PBE0 predicts that ZrTiGe2O8 [Immm, #71] has a computed widest gap near the Fermi level of 3.865 eV and a computed gap between filled and empty levels of 3.865 eV.